{"compound": "kotulskite (palladium monotelluride)", "space_group": "P6_3/mmc, #194", "system": "-2.25% strain applied along the [0001] axis", "method": "PET-OMat-S (machine-learned potential)", "energy relative to the unstrained cell [meV/atom]": 3.286, "uniaxial stress, positive in tension [GPa]": -2.193}
{"compound": "Zr5VC2N4", "space_group": "P-6m2, #187", "method": "HSE06", "calculated band gap [eV]": 0.0}